## substitutional N on an O site near the amorphous HfO2/amorphous InGa3Zn2O8 interface, 5.5 Å into the amorphous HfO2 from interface 1, at a site bonded to 4 Hf
TASK results
remark: one site in one model; a metastable level in HSE06; the same calculation in HSE06 missed its lab check
transition level above valence band of amorphous InGa3Zn2O8 (0/-1): 1.70 eV